DFT (PBEsol) gives Zn segregated at the Σ3 (112)[1-10] symmetric tilt grain boundary in fcc Cu (areal solute density 1/0.63 nm⁻²) (remark: the same calculation in r2SCAN missed its lab check) a segregation energy from a substitutional site in bulk Cu (negative if bound) (most stable site) of -0.07 eV.